{"compound": "Al4AsTe3", "space_group": "I4/mmm", "method": "SevenNet-0 (machine-learned potential)", "remark": "without LO-TO splitting", "maximum zone-center phonon frequency (no LO-TO splitting) [cm^-1]": 199}
{"compound": "wolframite-type GaNbO4", "method": "DFT (r2SCAN)", "average electron effective mass [m_0]": 1.08}
{"compound": "monoclinic Ca3NbO4", "space_group": "P2/c", "system": "same cell size and shape as Ca3VO4", "method": "DFT (PBEsol)", "density of electronic states g(E) within roughly 0.4 eV on either side of the Fermi level [states/eV per atom]": 0.195}
{"compound": "AlB2-type CrB2", "space_group": "P6/mmm", "method": "hybrid DFT (HSE06)", "remark": "without LO-TO splitting", "maximum zone-center phonon frequency (no LO-TO splitting) [cm^-1]": 930}
{"compound": "SiSn", "space_group": "P-6m2", "system": "at 3 GPa", "method": "PET-OMAD-S (machine-learned potential)", "remark": "without LO-TO splitting", "maximum zone-center phonon frequency (no LO-TO splitting) [cm^-1]": 451}
{"compound": "Be4ZnSe5", "space_group": "R3m", "method": "TASK", "m_h* (harmonic average over directions) [m_0]": 0.505}
{"compound": "tetragonal Mg3O4Sn", "space_group": "P-4m2", "method": "AM05", "lowest optical phonon frequency at Γ (imaginary shown as negative) [cm^-1]": -104.8}
{"compound": "Ti2TaAl3", "space_group": "Pmmm", "method": "hybrid DFT (HSE06)", "heat of formation [eV per atom]": -0.4}
{"compound": "orthorhombic CuGeO3", "space_group": "Pmma", "method": "MS0", "remark": "not the ground state; doubtful: it includes the strain energy of another functional's geometry", "heat of formation [eV per atom]": -1.4}
{"compound": "TiAlMoNi", "space_group": "Cmm2", "method": "HISS", "density of electronic states g(E) within roughly 0.4 eV on either side of the Fermi level [states/eV per atom]": 0.531}
{"compound": "ThCr2Si2-type As2Rh2Sr", "method": "DFT (r2SCAN)", "density of electronic states g(E) within roughly 0.2 eV on either side of the Fermi level [states/eV per atom]": 0.620}
{"compound": "orthorhombic AgCu3Nb6", "space_group": "Amm2", "method": "DFT (r2SCAN)", "V/N [Å3/atom]": 16}
{"compound": "hexagonal Cu2MgSc", "space_group": "P6_3/mmc", "method": "DFT (r2SCAN)", "bulk modulus B [GPa]": 87}
{"compound": "rhombohedral CGaMo2", "space_group": "R3m", "method": "PET-OMat-S (machine-learned potential)", "C44 [GPa]": 117.7, "Hill-averaged Poisson ratio": 0.283, "speed of sound (longitudinal, polycrystalline) [km s⁻¹]": 6.009, "S-wave velocity of the polycrystalline material [km s⁻¹]": 3.304, "Debye temperature from elastic constants [K]": 461.9}
{"compound": "tetragonal AgAuHf8Ir2", "space_group": "I4/mmm", "method": "hybrid DFT (HSE06)", "calculated band gap [eV]": 0.0}
{"compound": "hexagonal CMoNNb", "space_group": "P-6m2", "method": "PET-OMat-S (machine-learned potential)", "C44 [GPa]": 193.8, "Hill-averaged Poisson ratio": 0.262, "speed of sound (longitudinal, polycrystalline) [km s⁻¹]": 8.088, "S-wave velocity of the polycrystalline material [km s⁻¹]": 4.593, "Debye temperature from elastic constants [K]": 685.4}
{"compound": "tetragonal AlNbO6Sr2", "space_group": "I4/m", "system": "uniaxial strain ε = -2.4% along [110]", "method": "DSH+SOC", "calculated band gap [eV]": 5.8}
{"compound": "tetragonal AgGeNi2", "space_group": "P4/mmm", "method": "N12", "remark": "doubtful: it relaxed to a cell whose proportions differ from the given one's by over 8%", "heat of formation [eV per atom]": -0.1}
{"compound": "orthorhombic CdCu2S2Se2V", "space_group": "Fmm2", "system": "same cell size and shape as Cu2CdSnS2Se2", "method": "DFT (PBEsol)", "magnetic moment [Bohr magnetons per atom]": 0.1}
{"compound": "trigonal CHf6", "space_group": "P-31m", "method": "DFT (PBEsol)", "heat of formation [eV per atom]": -0.2}
{"compound": "tetragonal CuHf", "space_group": "P4/nmm", "system": "same cell size and shape as HfPd", "method": "MACE-MPA-0 (machine-learned potential)", "lowest optical phonon frequency at Γ (imaginary shown as negative) [cm^-1]": 86.84}
{"compound": "monoclinic GeLi2SSe3Th", "space_group": "Pm", "method": "DFT (PBEsol)", "average electron effective mass [m_0]": 0.71}
{"compound": "WTi2Pt", "space_group": "P4/mmm", "method": "rev-vdW-DF2", "heat of formation [eV per atom]": -0.5}
{"compound": "Ga4P3As", "space_group": "P-43m", "method": "hybrid DFT (HSE06)", "calculated smallest direct gap [eV]": 1.952}
{"compound": "tetragonal MgSc2Zr", "space_group": "P4mm", "method": "DFT (r2SCAN)", "heat of formation [eV per atom]": 0.0}
{"compound": "MgPb4Se3S2", "space_group": "Immm", "method": "PET-MAD-S 1.6 (machine-learned potential)", "frequency of the highest optical mode at Γ in the computed cell [cm^-1]": 215.7}
{"compound": "tetragonal AgMgRbTe2", "space_group": "I-4m2", "method": "GW (G0W0@HSE06)", "calculated smallest direct gap [eV]": 2.863}
{"compound": "orthorhombic CuNb11", "space_group": "Immm", "method": "DFT (PBEsol)", "lowest optical phonon frequency at Γ (imaginary shown as negative) [cm^-1]": 108.3}
{"compound": "Ga2Se2S", "space_group": "Cm", "system": "-1.5% biaxial strain in the (100) plane", "method": "rVV10", "V/N [Å3/atom]": 23}
{"compound": "cubic RuTi3", "space_group": "Fm-3m", "method": "DFT (PBEsol)", "remark": "without LO-TO splitting", "maximum zone-center phonon frequency (no LO-TO splitting) [cm^-1]": 235}
{"compound": "rhombohedral Mo3Nb3Pt2", "space_group": "R32", "method": "DFT (PBEsol)", "V/N [Å3/atom]": 16}
{"compound": "Ti3Mo5", "space_group": "Amm2", "method": "DFT (PBEsol)", "density of electronic states g(E) within roughly 0.2 eV on either side of the Fermi level [states/eV per atom]": 1.110, "G_VRH [GPa]": 55.54, "modulus of elasticity (Hill average) [GPa]": 152.8, "Hill-averaged Poisson ratio": 0.376, "speed of sound (longitudinal, polycrystalline) [km s⁻¹]": 5.758, "S-wave velocity of the polycrystalline material [km s⁻¹]": 2.571}